Calculated properties

- PtTh4Te4 (space group P4/mcc, No. 124): r2SCAN meta-GGA volume per atom 33.3 Å³/atom
- ZrNiGe2 (space group P4/nmm): r2SCAN meta-GGA volume per atom 16.2 Å³/atom